{"formula": "interstitial O in amorphous Ga-Zn oxide (Ga:Zn = 5:1)", "case": "at a site where it rests at charge 0 as a peroxide ion, with O bonded to Ga at 2.06 Å, Ga at 2.07 Å, and O bonded to Ga at 1.93 Å, Ga at 2.06 Å, Fermi level at the conduction band minimum, against ½O2", "xc": "HISS", "remark": "a learned potential made the glass; not checked against measurements, and a related check on crystals missed; a single hole may be bound too weakly; one site in one model", "formation energy (charge -1) [eV]": -0.67}
{"formula": "scandium trialuminide (Al3Sc)", "sg": "Pm-3m, #221", "case": "Ge substituting for Al at the (111) antiphase boundary, one half-crystal displaced by 1/2[1-10] relative to the other", "xc": "RPBE on rescaled r2SCAN geometries (VASP)", "remark": "not checked against measurements", "segregation energy (on the site nearest the fault plane, negative if bound) [eV]": -0.186}
{"formula": "bulk ZnO crystal", "sg": "P63mc", "case": "etch reaction ZnO(s) + 2 HCl(g) + 2 NMe3(g) → ZnCl2(NMe3)2(g) + H2O(g)", "xc": "ωB97M-V//r2SCAN+rVV10", "remark": "only r2SCAN+rVV10 has a lab check's verdict", "overall reaction energy per atom removed [eV]": -2.16}
{"formula": "IGZO (InGaZnO4)", "sg": "P2/m, #10", "case": "complex of substitutional aluminum on the gallium site and the fluorine interstitial (Al_Ga–F_i), Ga and Zn ordered in rows, charge +2, spin 3/2, about C1 symmetry, nucleus: In with 6 O at 2.13 to 2.27 Å, 3.31 Å from the atom with the most spin", "xc": "PBEsol on HSE06 geometries", "remark": "the isotropic part lacks core polarization", "isotropic ¹¹⁵In hyperfine coupling a [MHz]": -5.77, "axial ¹¹⁵In hyperfine coupling b (A∥ = a + 2b) [MHz]": -0.15}
{"formula": "scission of CH3NHCH* into CH3NHC* and H* on Si-terminated MnP-type RhSi(011) (cell axes ordered b < a < c)", "xc": "optB88-vdW//rev-vdW-DF2", "remark": "the same calculation in rev-vdW-DF2 missed its lab check", "activation barrier from the adsorbed reactant [eV]": 1.50}
{"formula": "amorphous Al2O3 between TiN(001) electrodes with 5.2 more O per nm²", "case": "Al atom (bonded to 4 O at 1.72 to 1.92 Å; 2.7 Å from the defect's centre; 5.3 Å into the amorphous Al2O3 from the electrode's outer plane) at an O vacancy (3.8 Å into the amorphous Al2O3 from the electrode's outer plane) in a stack", "xc": "r2SCAN ΔSCF", "remark": "atoms' shifts narrowly missed their lab check; one small model of the interface; the stack has a lower, rebuilt form; the oxide's binding energies are probably too high", "core-level Al 2p binding energy (from the Fermi level, calibrated to one measured line) [eV]": 75.22}
{"formula": "free pair of neutral helium and tantalum atoms", "case": "lowest-energy spin-unrestricted solution found", "xc": "scalar-relativistic Hartree-Fock", "remark": "unlike r2SCAN's", "net number of unpaired spins (2.4 Å apart)": 5}
{"formula": "cleavage of the Si–N bond by aqueous HF2⁻ in the Si(NH2)3-N(CH3)2 cluster model of SiCN", "case": "1 M etchant, 3 more waters treated explicitly, associative channel", "xc": "ωB97M-V/SMD//B3LYP-D4", "remark": "this method missed its lab check; ωB97M-V's Si-N barriers are far below those from measured etch rates", "gas-phase electronic part of the Gibbs energy barrier at 25 °C [kJ/mol]": 78.6, "continuum solvation part of the Gibbs energy barrier at 25 °C [kJ/mol]": -138.6, "zero-point part of the Gibbs energy barrier at 25 °C [kJ/mol]": 25.5, "thermal enthalpy part of the Gibbs energy barrier at 25 °C [kJ/mol]": -2.6, "entropic (-TΔS) part of the Gibbs energy barrier at 25 °C [kJ/mol]": 58.0}
{"formula": "gaseous BH2(OH)", "case": "name: hydroxyborane", "xc": "ωB97M-V without VV10//ωB97X-D3(BJ)", "remark": "not checked against measurements", "mean static electronic polarizability [Å³]": 3.18}
{"formula": "gaseous RhBr2", "xc": "ωB97M(2)//PBE0-D3(BJ)", "energy of the broken-symmetry doublet relative to the quartet [kJ/mol]": 40.4}
{"formula": "the reaction WH2Cp2* + O* → WH2(cyclo[CCHCHCHCH])(Cp)* + OH* on W(110)", "xc": "harmonic transition-state theory on RPBE//rev-vdW-DF2", "remark": "the barrier may be far too high, as the path may not begin at the reactant's lowest pose", "log10 of the forward rate constant in s⁻¹ (200 °C, per site at unit coverages)": -6.1, "log10 of the forward rate constant in s⁻¹ (300 °C, per site at unit coverages)": -2.7, "log10 of the forward rate constant in s⁻¹ (400 °C, per site at unit coverages)": -0.3, "log10 of the backward rate constant in s⁻¹ (300 °C, per site at unit coverages)": 1.3}
{"formula": "In-Ga-Zn oxide (amorphous, 1:3:2 metal atomic ratio)", "case": "O atom (bonded to 1 In and 3 Zn; 3.31 Å from the defect) at an O vacancy holding one H (charge -1; as H on metal; the missing O was bonded to 2 In, 1 Ga and 1 Zn; nearest metals Ga at 1.8 Å, In at 1.9 Å, Zn at 2.6 Å, In at 3.0 Å and Ga at 3.6 Å)", "xc": "LAK on r2SCAN geometries", "remark": "such values missed their lab check; a learned potential made the glass; it may ionize in a larger cell; metals trap two of the electrons, and in HSE06 such forms are almost never as stable as charge +1", "quadrupole coupling C_Q of ¹⁷O [MHz]": -3.02}
{"formula": "hafnon (hafnium silicate)", "case": "silicon vacancy defect (Vac_Si), charge -1, spin 1/2, about C1 symmetry, nucleus: O with 1 O at 1.31 Å, part of the defect and with the most spin", "xc": "PBEsol on HSE06 geometries", "isotropic ¹⁷O hyperfine coupling a [MHz]": -31.7, "axial ¹⁷O hyperfine coupling b (A∥ = a + 2b) [MHz]": -102, "quadrupole coupling eQVzz/h of ¹⁷O [MHz]": 17.6, "net spin on the atom (in its Voronoi cell) [electrons]": 0.601}
{"formula": "free pair of neutral selenium and krypton atoms", "case": "lowest-lying state found, central collision (b = 0), energy in the centre-of-mass frame", "xc": "scalar-relativistic MP2", "remark": "not checked against measurements", "distance of closest approach (at 1000 eV) [Å]": 0.616}
{"formula": "gaseous MoF5", "case": "name: molybdenum pentafluoride", "xc": "binary-encounter-Bethe (BEB) theory on Hartree-Fock orbitals with an ωB97M-V threshold", "remark": "not checked against measurements; Hartree-Fock's electronic state may differ from DFT's", "total electron-impact ionization cross section at 12 eV [Å²]": 0.0402, "total electron-impact ionization cross section at 15 eV [Å²]": 0.130, "total electron-impact ionization cross section at 20 eV [Å²]": 0.495, "total electron-impact ionization cross section at 30 eV [Å²]": 2.79, "total electron-impact ionization cross section at 50 eV [Å²]": 5.58, "total electron-impact ionization cross section at 70 eV [Å²]": 6.94}
{"formula": "gas-phase reaction Al(CH3CH(CH2)CH3)2(hfac) → Al(CH3CH(CH2)CH3)2 + hfac", "case": "hfac: hexafluoroacetylacetonate", "xc": "ωB97M-V//PBE0-D3(BJ)", "remark": "not checked against measurements", "reaction enthalpy at 298 K [kJ/mol]": 593.2}